Na2Be2Si3O9 (space group Pnma) was studied in DFT-r2SCAN, where its highest polar longitudinal frequency equals 1163 cm-1.
Within DFT-r2SCAN, B1 Ba1 Bi1 O4 (space group Pnma) is found to have a highest polar longitudinal frequency of 1372 cm-1.
Ga2 Mg2 N4 Sr1 (space group Cm) was studied in DFT-r2SCAN, where its highest polar longitudinal frequency equals 737 cm-1.
anti-Ruddlesden–Popper Ca4As2O (space group I4/mmm) was studied in DFT-r2SCAN, where its highest polar longitudinal frequency equals 471 cm-1.
lithium hexafluorotantalate (space group R-3) was studied in DFT-r2SCAN, where its highest polar longitudinal frequency equals 674 cm-1.
Be1 Se2 Zn1 (space group P-4m2) was studied in DFT-r2SCAN, where its highest polar longitudinal frequency equals 543 cm-1.
Cd1 K6 Te4 (space group P63mc) was studied in r2SCAN and r2SCAN+rVV10, where its highest polar longitudinal frequency equals 166 cm-1.
Ba2 S1 Se3 Si1 (space group P21/m) was studied in r2SCAN and r2SCAN+rVV10, where its highest polar longitudinal frequency equals 528 cm-1.
Ag1 Ga1 O8 S2 (space group C2/m) was studied in DFT-r2SCAN, where its highest polar longitudinal frequency equals 1294 cm-1.
YCuSe2 (space group C2/m) was studied in DFT-r2SCAN, where its highest polar longitudinal frequency equals 236 cm-1.
C8H10Br2MnN4O2 (space group C2/c) was studied in r2SCAN+rVV10 and HSE06, where its highest polar longitudinal frequency equals 3659 cm-1.
Within DFT-r2SCAN, Li4Al3Ge3O12I sodalite is found to have a highest polar longitudinal frequency of 907 cm-1.